{"compound": "Ba₃ZrO₅", "space_group": "Pnma", "method": "r²SCAN", "magnetic moment per atom [μB/atom]": 0.00}
{"compound": "CuGe₂Sb₂", "space_group": "P4/mmm", "method": "r2SCAN+rVV10", "magnetic moment per atom [μB/atom]": 0.00}
{"compound": "La₂PtGe₂", "space_group": "P4₂mc", "method": "PBEsol", "magnetic moment per atom [μB/atom]": 0.00}
{"compound": "SrNiF₆", "space_group": "R3̄", "method": "HSE06", "magnetic moment per atom [μB/atom]": 0.00}
{"compound": "Ti2Mn3Ga", "space_group": "P63/mmc", "method": "PBEsol", "magnetic moment per atom [μB/atom]": 0.00}
{"compound": "SrMnWO₆", "space_group": "P2₁/c", "method": "r2SCAN+U", "remark": "the magnetic order is undecided", "magnetic moment per atom [μB/atom]": 0.33}
{"compound": "InMoO3", "space_group": "R3c", "method": "HSEsol", "magnetic moment per atom [μB/atom]": 0.00}
{"compound": "SbSe₃", "space_group": "P2₁/m", "method": "r2SCAN+rVV10", "magnetic moment per atom [μB/atom]": 0.00}
{"compound": "Gd₂V₂O₇", "space_group": "P1̄", "method": "r2SCAN+U", "remark": "the magnetic order is undecided", "magnetic moment per atom [μB/atom]": 0.82}
{"compound": "Sc₂Hf₄O₁₁", "space_group": "Amm2", "method": "r²SCAN", "magnetic moment per atom [μB/atom]": 0.00}
{"compound": "Ga₂RuO₅", "space_group": "Cmcm", "method": "r²SCAN", "magnetic moment per atom [μB/atom]": 0.00}
{"compound": "Cr₂Mo₂N₃", "space_group": "P3̄m1", "method": "r²SCAN", "magnetic moment per atom [μB/atom]": 0.00}